At the rev-vdW-DF2 level, subsurface interstitial F under the Al/Co-terminated CoAl(110) surface (the most weakly bound atom of an adsorbed layer of 4.4 F atoms/nm² (3 per cell), with the others left on the surface, most stable site 2.15 to 4.3 Å deep) (remark: this method missed its lab check on pure metals; metastable, as a structure with a displaced host atom lies over 1 eV lower) shows an E − E(F on surface) of 4.48 eV.

According to rev-vdW-DF2, fluorine interstitial in the subsurface region of Pt(111) (most favorable subsurface site in the top 2.15 Å for the most weakly adsorbed atom at a coverage of 4.2 F atoms per nm² (2 per supercell), the rest left on the surface) (remark: this method missed its lab check on pure metals; metastable, as a structure with a displaced host atom lies lower) has an E − E(F on surface) of 2.65 eV.